Computed values

Task: estimate the PET-OMat-S (machine-learned potential) result for Hf4CN2 (I4/mmm) (remark: without LO-TO splitting).
Answer: highest optical phonon frequency at Γ 642 cm⁻¹

Task: estimate the optPBE-vdW result for Ti3Te2 (I4/mmm).
Answer: formation energy -0.54 eV atom⁻¹